Experimentally, MoO3 (Pnma) has a refractive index of 2.3. Within HSE06, MoO3-II is found to have an onset of the high-absorption region (α ≥ 10/μm) of 4.321 eV, an optical reflectivity at a wavelength of 589 nm of 17.36 %, a refractive index at 589 nm of 2.428, a 589 nm extinction coefficient of 0.000, a refractive index at 193 nm of 1.895 and a 193 nm extinction coefficient of 1.750.

Within PBEsol, MoHfMn2O8 in Cmmm (remark: without LO-TO splitting) is found to have a maximum zone-center phonon frequency (no LO-TO splitting) of 751 cm-1.

Within PBEsol, Ti2Ag5 in R-3m (at 12 GPa) is found to have a near-Fermi-level density of states (DOS, window half-width ≈ 0.2 eV) of 0.562 states/eV per atom.

Within r2SCAN, Be8HfTi3 in Fmmm is found to have a density of 4.620 g/cm3, a mean nearest-neighbour distance of 2.277 angstrom, a unit cell dimension a of 5.905 angstrom, a b-axis lattice constant of 7.459 angstrom, a unit-cell edge length c of 12.87 angstrom and a mean bond length between the Ti site and its 12 nearest neighbours of 2.596 angstrom.

Within HSE06, PtNiCa2O6 in P-3m1 is found to have a theoretical direct band gap of 2.603 eV and a m_h* (harmonic average over directions) of 1.576 m₀.

Within HSE06, GeMoSe3Te in Pm (remark: doubtful: it includes the strain energy of another functional's geometry) is found to have an enthalpy of formation of -0.14 eV per atom.

Within r2SCAN, Sn2Au2Ag2SrBaSe8 in P2 is found to have a mean atomic volume of 28.6 Å³ per atom.

Within r2SCAN, Ru8Pd in I4/mmm is found to have a mean atomic volume of 13.7 Å³ per atom.

Within PBEsol, Fe2USi2 in I4/mmm (under biaxial strain of +2.25% in the (001) plane, other dimensions fixed) is found to have a near-Fermi-level density of states (DOS, window half-width ≈ 0.2 eV) of 1.046 states/eV per atom, a DOS spin polarization near E_F of 29.00 %, a maximum local spin moment of 1.033 Bohr magnetons, an E(ε) − E(0) of 19.90 meV atom⁻¹ and a direction-averaged in-plane stress σ_ip (positive for tension) of 9.223 GPa.

Ta4Ti4TeSe3 in I4mm was studied in r2SCAN+rVV10+SOC, where its near-Fermi-level density of states (DOS, window half-width ≈ 0.4 eV) equals 0.583 states/eV per atom.

Y2ZnSnO6 in C2/m was studied in r2SCAN, where its mean atomic volume equals 12.4 Å³ per atom.

Within PBEsol, NbTaTi2C3 in Cm is found to have a theoretical energy band gap of 0.00 eV.

As measured, unstrained In2Zn2S5 (IIIa, R3m) has a band gap of 2.62 eV (300 K, direct, E perpendicular to c, reflection). Within rev-vdW-DF2, In2Zn2S5 in R3m (biaxial ε_∥ = -2.25%, (11-20) plane) is found to have a theoretical energy band gap of 0.16 eV.

Au5Nb in Cmmm (under biaxial strain of +2% in the (001) plane, other dimensions fixed) was studied in r2SCAN, where its mean nearest-neighbour distance equals 2.827 angstrom, its shortest Nb–neighbor distance in the first coordination shell equals 2.827 angstrom and its maximum distance from Nb to its first-shell neighbors equals 3.011 angstrom.

Within r2SCAN, ScMnIr4 in F-43m (remark: not the ground state) is found to have an enthalpy of formation of -0.45 eV per atom.

Within LDA+U, C3H6CrN2O6 in P21/m (at p = 2 GPa) is found to have a theoretical energy band gap of 1.43 eV.

Within vdW-DF2, VAg2Cl5Br in I4mm is found to have a magnetic moment per atom of 0.14 Bohr magnetons per atom.

Within PBEsol, MgZn2SeTe2 in P3m1 is found to have a theoretical energy band gap of 0.50 eV.

Within rVV10, C14H20CuF12N2O2 in P2/c is found to have a maximum local spin moment of 0.556 Bohr magnetons.

Within PBEsol, WInCl6 in F-43m is found to have a min. optical phonon freq. at Γ (imag. as negative) of -31.13 cm-1.

Within r2SCAN, Bi2LaLi2Ag in P-3m1 is found to have an elastic-constant Debye temperature T_D of 158.4 K.

Within r2SCAN, RuCuCe2Si2 in P-4m2 (remark: doubtful: the cell isn't fully relaxed) is found to have a mean atomic volume of 19.8 Å³ per atom.

CrO in P42/mmc was studied in TASK (remark: doubtful), where its electron effective mass m* equals 1.02 m₀.

Within rSCAN, TiBa2OS3 in Immm (remark: doubtful: it includes the strain energy of another functional's geometry) is found to have an enthalpy of formation of -2.36 eV per atom.